DFT results

According to one-shot HSE06 on r²SCAN+rVV10 orbitals and geometries, a Pca2_1 Hf0.5Zr0.5O2 (011) slab in vacuum (4 cation layers) (polar axis c, Hf and Zr in alternate planes, with 1 × (OH⁻ added on the positive face and H⁺ added on the negative face) per 37 Å² cell) (remark: not checked against measurements; sensitive to the arrangement of H) has an ionisation energy change ΔIE from the bare film (bulk band-edge reference, two-face average) of 0.20 eV. According to one-shot HSE06 on r²SCAN+rVV10 orbitals and geometries, an unsupported (110) nanosheet comprising 6 cationic layers of t-HfO2 (P42/nmc) (indexed on a 3.6 × 3.6 × 5.2 Å cell, with 2 H2O taken up on each face per 26 Å² cell) (remark: not checked against measurements; it may have no barrier to the lower form; the bare film was held to its symmetry; sensitive to the arrangement of H; only metastable) has an ionisation energy change ΔIE from the bare film (bulk band-edge reference, two-face average) of -2.35 eV.